DFT results

Q: What does DFT (r2SCAN) give for BaCuSn (P-6m2)?
A: The formation energy is -0.4 eV per atom.

Task: estimate the hybrid DFT (HSE06) result for L12 PbPt3 (Pm-3m).
Answer: formation energy -0.3 eV per atom

Task: estimate the r2SCAN+rVV10 result for Zr2TaNbO8F2 (P2) (remark: doubtful: it includes the strain energy of another functional's geometry).
Answer: formation energy -3.4 eV per atom

Q: What does DFT (r2SCAN) give for MAX-phase V2CGa?
A: The formation energy is -0.6 eV per atom.

Task: estimate the MACE-MPA-0 (machine-learned potential) result for monoclinic InCaO2I (C2/m).
Answer: formation energy -2.0 eV per atom

Q: What does r2SCAN+D3(BJ)-ATM give for tetragonal Al2CaSe4 (I422)?
A: The formation energy is -1.4 eV per atom.

Task: estimate the DFT-PBEsol result for orthorhombic GaTa (Cmcm).
Answer: formation energy -0.2 eV per atom

Task: estimate the DFT-PBEsol result for NbPd6Sn (P4/mmm).
Answer: formation energy -0.5 eV per atom

Task: estimate the DFT (r2SCAN) result for orthorhombic ordered RbKSe0.5S0.5 (Pmn2_1).
Answer: formation energy -1.3 eV per atom

Q: What does hybrid DFT (HSE06) give for tetragonal Al5AgTa2 (P4/mmm)?
A: The formation energy is -0.1 eV per atom.

Task: estimate the MACE-MPA-0 (machine-learned potential) result for rhombohedral Ni2RuGe4 (R-3m).
Answer: formation energy -0.2 eV per atom

Q: What does DFT (r2SCAN) give for hexagonal PdCaAs (P-6m2)?
A: The formation energy is -1.1 eV per atom.

Task: estimate the DFT-PBEsol result for Cs4Ag2PAs (Amm2).
Answer: formation energy -0.4 eV per atom

Task: estimate the DFT (r2SCAN) result for monoclinic NbScO4 (C2/c).
Answer: formation energy -3.3 eV per atom

Task: estimate the r2SCAN+SOC result for orthorhombic MoZrTi2C4 (Pmmm) (remark: doubtful: it includes the strain energy of another functional's geometry).
Answer: formation energy -0.8 eV per atom

Task: estimate the MACE-MPA-0 (machine-learned potential) result for hexagonal NbTi2Si3 (P-6m2).
Answer: formation energy -0.4 eV per atom